DFT results

crystal  symmetry  case  method  remark  formation energy [eV]
Mg₆SnAs  Amm2, no. 38  neutral Mg vacancy (next to 2 As and 10 Mg), 32-atom cell, from the pure elements  LDA  -  0.25
Mo₂SSe₂Te  P3m1, no. 156  neutral Se vacancy (site 2 of 2), 24-atom cell, from the pure elements  PBEsol  doubtful: it includes the strain energy of another functional's geometry  3.16
FeAl₂B₆  C2/m, no. 12  neutral B on the Al site, 27-atom cell, from the pure elements  optB88-vdW  doubtful: it includes the strain energy of another functional's geometry  2.07
KCoO₂  I-4, no. 82  neutral Co vacancy, 32-atom cell, from the pure elements  PBE  doubtful  2.56